Simulation summary

Sr2MnRuO6 [I4/m], (100) surface
functional: r²SCAN
surface energy: 1.26 J/m2

Ga2MgSiAs4 [I-42m], (001) surface plane
functional: r²SCAN
surface energy: 0.86 J/m2